| compound | symmetry | functional | result |
|---|---|---|---|
| monoclinic ScGeTe$_3$ | P2$_1$/m | r²SCAN+rVV10 | average partial charge on scandium by Bader partitioning 1.66 e; average partial charge on germanium by Bader partitioning 0.47 e; average partial charge on tellurium by Bader partitioning -0.71 e |
| orthorhombic BaPdGa$_3$ | Cmcm | r2SCAN | principal EFG component V$_{zz}$ at the Ba site 2.59 ×10²¹ V/m²; barium electric field gradient (EFG) asymmetry parameter 0.14; absolute value of eQV_zz/h at the barium nucleus 14.8 MHz; highest nuclear quadrupole resonance frequency of barium 7.41 MHz; principal EFG component V$_{zz}$ at the Pd site 5.16 ×10²¹ V/m²; palladium electric field gradient (EFG) asymmetry parameter 0.33 |